Calculated properties

When the Cu3Au-type MnPt₃(111) surface (4.5 Å film) is calculated with PBE, the net magnetic moment μ is 1.20 μB per atom.
When SiGeCOS in Cc is calculated with LDA (remark: doubtful: it includes the strain energy of another functional's geometry), the enthalpy of mixing ΔH_mix from the Cc end members Ge₂COS and Si₂COS is 11.94 meV per atom.
When the FeAsS(001) surface in P2₁/c (7.8 Å film) is calculated with PW91 (remark: doubtful: it includes the strain energy of another functional's geometry), the surface energy per unit area is 1.32 J/m².
We ran PBE on P_C (next to 3 Si and 1 Ta) in TaSiC₂ in P3m1 (25% P) (remark: doubtful: the average over energy may be far from the value at the Fermi level itself, and can even change the other way) and found that its DOS near EF (about ±0.4 eV) is 0.311 states/eV per atom.
We ran PBEsol on CoMnVTi in P4mm and found that its DOS near EF (about ±0.2 eV) is 0.903 states/eV per atom, its electron spin polarization in an energy window around EF is 43.26 % and its maximum local spin moment is 0.690 Bohr magnetons.
When neutral V_Si (next to 6 Hf and 2 Si) in C49 HfSi₂ in Cmcm (30-atom cell, Hf-rich) is calculated with LAK (remark: doubtful: it includes the strain energy of another functional's geometry), the defect formation enthalpy ΔHf is -0.46 eV.
When neutral Se_S in Cd₂SSe in R3m (28-atom cell, from the pure elements) is calculated with PBE, the defect formation enthalpy ΔHf is 0.01 eV.
When Sb_Sn in SnGaPt₆ in P4/mmm (1 in 4) is calculated with PBE (remark: doubtful), the DOS near EF (about ±0.4 eV) is 0.424 states/eV per atom.